| Crystal | Space group | System | Method | a [Å] | b lattice parameter [Å] | Unit cell dimension c [Å] | Density ρ [g/cc] | Mean NN distance [Å] |
|---|---|---|---|---|---|---|---|---|
| orthorhombic ScNiO₃ | Pnma | FM spin arrangement | r²SCAN | 5.328 | 7.261 | 4.938 | 5.273 | 1.949 |